tetragonal iron disilicide, zirconium at the iron position (Zr<sub>Fe</sub>), 1 in 8 by BEEF-vdW => average DOS within approximately ±0.4 eV of the Fermi level 0.491 states/eV per atom, spin polarization near E<sub>F</sub> 10.99 %, total spin moment per cell 3.998 μB, largest atomic spin magnetic moment 0.693 μB
ordered Sc<sub>2</sub>AsSe<sub>0.5</sub>S<sub>0.5</sub> (P2/m, No. 10), neutral nitrogen interstitial defect (N<sub>i</sub>), 32-atom cell by LDA => average DOS within approximately ±0.4 eV of the Fermi level 0.385 states/eV per atom
Zr<sub>3</sub>CuAl<sub>3</sub>Si<sub>2</sub> (P31m, No. 157), neutral zirconium-on-copper antisite defect (Zr<sub>Cu</sub>), 54-atom cell by r²SCAN => average DOS within approximately ±0.4 eV of the Fermi level 0.474 states/eV per atom
Sc4AgAl3 (Pmmm) by GGA-PBEsol => average DOS within approximately ±0.4 eV of the Fermi level 0.690 states/eV per atom
Ir<sub>3</sub>Si<sub>2</sub> (P-3m1, No. 164), manganese at the iridium position (Mn<sub>Ir</sub>) (11-fold site), 1 in 18 by GGA-PBEsol => average DOS within approximately ±0.4 eV of the Fermi level 0.261 states/eV per atom, spin polarization near E<sub>F</sub> -22.26 %, total spin moment per cell 2.315 μB, largest atomic spin magnetic moment 2.332 μB
SiC (Cm) by HSEsol => average DOS within approximately ±0.4 eV of the Fermi level 0.060 states/eV per atom
Fe3Sn (P63/mmc), Cr substituting for Sn, 1 in 6 by r²SCAN => average DOS within approximately ±0.4 eV of the Fermi level 0.571 states/eV per atom, spin polarization near E<sub>F</sub> -19.09 %, total spin moment per cell 49.23 μB, largest atomic spin magnetic moment 3.253 μB
ditungsten trinitride (P6<sub>3</sub>/mmc, No. 194), arsenic at the nitrogen position (As<sub>N</sub>) (3-fold site), 1 in 24 by optB88-vdW => average DOS within approximately ±0.4 eV of the Fermi level 0.339 states/eV per atom
CaAu<sub>2</sub>In (Fm-3m, No. 225), neutral gold-on-indium antisite defect (Au<sub>In</sub>), 32-atom cell by GGA-PBEsol => average DOS within approximately ±0.4 eV of the Fermi level 0.361 states/eV per atom
ordered LaNiGe<sub>0.5</sub>Si<sub>0.5</sub> (P4mm, No. 99), arsenic at the silicon position (As<sub>Si</sub>), 1 in 4 by rev-vdW-DF2 => average DOS within approximately ±0.4 eV of the Fermi level 0.833 states/eV per atom
Sr<sub>2</sub>Pt<sub>4</sub>Ga<sub>3</sub>As (C222, No. 21) by MS1 => average DOS within approximately ±0.4 eV of the Fermi level 0.378 states/eV per atom
ScFe2CP (Cmcm) by LDA => average DOS within approximately ±0.4 eV of the Fermi level 0.610 states/eV per atom
Ga<sub>2</sub>Al<sub>2</sub>N<sub>3</sub>P (R3m, No. 160) by HSE12s => average DOS within approximately ±0.4 eV of the Fermi level 0.061 states/eV per atom
WC-type zirconium monotelluride, cadmium at the zirconium position (Cd<sub>Zr</sub>), 1 in 18 by r²SCAN => average DOS within approximately ±0.4 eV of the Fermi level 0.334 states/eV per atom
NbAu<sub>4</sub>Ag (P4/mmm, No. 123) by optB88-vdW => average DOS within approximately ±0.4 eV of the Fermi level 0.498 states/eV per atom
ordered Sn<sub>0.125</sub>Ge<sub>0.75</sub>Si<sub>0.125</sub> (Cm, No. 8), neutral germanium-site vacancy (V<sub>Ge</sub>) (site 10 of 12), 48-atom cell by LDA => average DOS within approximately ±0.4 eV of the Fermi level 0.137 states/eV per atom
La8Sb3As2S3 (C2/m) by r2SCAN+D3(BJ)-ATM => average DOS within approximately ±0.4 eV of the Fermi level 0.367 states/eV per atom, E<sub>mix</sub> (ref. La<sub>8</sub>As<sub>5</sub>S<sub>3</sub> and La<sub>8</sub>Sb<sub>5</sub>S<sub>3</sub>, both R-3m) 31.58 meV atom⁻¹
WTi2C2Si (P63/mmc), Bi substituting for Si, 1 in 8 by r2SCAN+SOC => average DOS within approximately ±0.4 eV of the Fermi level 0.451 states/eV per atom
In<sub>2</sub>SnBi<sub>2</sub> (C2/m, No. 12), aluminum at the tin position (Al<sub>Sn</sub>), 25% Al by r²SCAN (remark: doubtful) => average DOS within approximately ±0.4 eV of the Fermi level 0.435 states/eV per atom
Sr<sub>4</sub>YSe<sub>5</sub> (I4/m, No. 87), zirconium at the strontium position (Zr<sub>Sr</sub>), 1 in 16 by HSE => average DOS within approximately ±0.4 eV of the Fermi level 0.181 states/eV per atom
ordered Zr<sub>0.5</sub>Hf<sub>0.5</sub>S<sub>1.5</sub>Te<sub>0.25</sub>Se<sub>0.25</sub> (Cm, No. 8) by rev-vdW-DF2 => average DOS within approximately ±0.4 eV of the Fermi level 0.176 states/eV per atom, E<sub>mix</sub> (ref. ZrHfS<sub>3</sub>Se and ZrHfS<sub>3</sub>Te, both Cm) -0.891 meV atom⁻¹
LaAg<sub>2</sub>Sn<sub>2</sub> (P4/nmm, No. 129), indium at the tin position (In<sub>Sn</sub>) (4-fold site), 25% In by r²SCAN => average DOS within approximately ±0.4 eV of the Fermi level 0.371 states/eV per atom
HfNi<sub>4</sub>Al<sub>3</sub> (R-3m, No. 166), gallium at the aluminum position (Ga<sub>Al</sub>) (8-fold site), 1 in 12 by GGA-PBEsol => average DOS within approximately ±0.4 eV of the Fermi level 0.526 states/eV per atom
ordered Ta<sub>1.75</sub>Nb<sub>0.25</sub>Au (I4mm, No. 107) by HSE => average DOS within approximately ±0.4 eV of the Fermi level 0.510 states/eV per atom, E<sub>mix</sub> (ref. Nb<sub>2</sub>Au and Ta<sub>2</sub>Au, both P4/nmm) -2.167 meV atom⁻¹
Pt<sub>4</sub>CuSe<sub>8</sub> (R-3m, No. 166), neutral copper-on-selenium antisite defect (Cu<sub>Se</sub>) (3-fold site), 26-atom cell by BEEF-vdW => average DOS within approximately ±0.4 eV of the Fermi level 0.370 states/eV per atom
Sr5Ge2Si (I4/mcm), neutral Ge vacancy, 32-atom cell by HSE => average DOS within approximately ±0.4 eV of the Fermi level 0.258 states/eV per atom
Zr<sub>8</sub>C<sub>3</sub>N<sub>4</sub>O (R-3m, No. 166), boron at the carbon position (B<sub>C</sub>), 1 in 6 by HISS => average DOS within approximately ±0.4 eV of the Fermi level 0.205 states/eV per atom
Ta<sub>4</sub>N<sub>5</sub> (I4/m, No. 87), calcium at the tantalum position (Ca<sub>Ta</sub>), 25% Ca by vdW-DF-C09 => average DOS within approximately ±0.4 eV of the Fermi level 0.231 states/eV per atom
YIn<sub>3</sub>N<sub>4</sub> (Pm-3m, No. 221) by r²SCAN => average DOS within approximately ±0.4 eV of the Fermi level 0.149 states/eV per atom
ScZrRuGa (P4mm, No. 99), cadmium at the scandium position (Cd<sub>Sc</sub>), 1 in 8 by vdW-DF-cx => average DOS within approximately ±0.4 eV of the Fermi level 0.421 states/eV per atom
Ag<sub>6</sub>InSn (P-6m2, No. 187) by r2SCAN+SOC => average DOS within approximately ±0.4 eV of the Fermi level 0.278 states/eV per atom
IrCo<sub>2</sub>Al<sub>3</sub> (P4/mmm, No. 123), indium at the iridium position (In<sub>Ir</sub>), 1 in 4 by BEEF-vdW => average DOS within approximately ±0.4 eV of the Fermi level 0.421 states/eV per atom, spin polarization near E<sub>F</sub> 17.33 %, largest atomic spin magnetic moment 0.524 μB